Computed values

crystal & space group & system & functional & remark & axial ⁹¹Zr hyperfine coupling b (A∥ = a + 2b) [MHz] \\
\hline
monoclinic ZrO$_2$ & - & Zr-site Be (BeZr), charge -1, spin 1/2, about C1 symmetry, nucleus: Zr with 7 O at 2.05 to 2.21 Å, 2.2 Å from the atom with the most spin & DD-PBE0 on HSE06 geometries & this charge is never the stable one; the isotropic part lacks core polarization & -0.83 \\
HfZrO4 & Pc & Ga on Hf's site next to W on Hf's site, polar orthorhombic phase, Hf and Zr in alternate (001) planes, charge -1, spin 1, about C1 symmetry, nucleus: Zr with 7 O at 2.02 to 2.31 Å, 3.41 Å from the atom with the most spin & r2SCAN on HSE06 geometries & hardly checked against measurements for such a metal; the isotropic part lacks core polarization; in a test radical the isotropic part was over 25% off the all-electron value & 0.23 \\
ZrSiO4 & I41/amd & F on O's site next to a vacancy of Si, charge 0, spin 1/2, about Cs symmetry, nucleus: Zr with 8 O at 2.14 to 2.20 Å, 2.16 Å from the atom with the most spin & DD-PBE0 on HSE06 geometries & the isotropic part lacks core polarization & -0.41 \\
sapphire (Al$_2$O$_3$) & - & Hf-Zr pair (HfAl–ZrAl), charge -1, spin 1/2, about C1 symmetry, nucleus: Zr with 6 O at 2.08 to 2.23 Å, part of the defect and with the most spin & DD-PBE0 on HSE06 geometries & hardly checked against measurements for such a metal; the orbital term is left out, and may be large; the isotropic part lacks core polarization & 12.3 \\
monoclinic HfO$_2$ & P2$_1$/c & La-Zr pair (LaHf–ZrHf), charge 0, spin 1/2, about C1 symmetry, nucleus: Zr with 7 O at 1.97 to 2.27 Å, part of the defect, 3.89 Å from the atom with the most spin & r2SCAN on HSE06 geometries & the isotropic part lacks core polarization; in a test radical the isotropic part was over 25% off the all-electron value & -0.08 \\
wurtzite AlN & P63mc & Zr on Al's site, charge 0, spin 1/2, about Cs symmetry, nucleus: Zr with 5 N at 2.06 to 2.74 Å, part of the defect and with the most spin & r2SCAN on HSE06 geometries & hardly checked against measurements for such a metal; the orbital term is left out, and may be large; the isotropic part lacks core polarization; in a test radical the isotropic part was over 25% off the all-electron value & 16.6 \\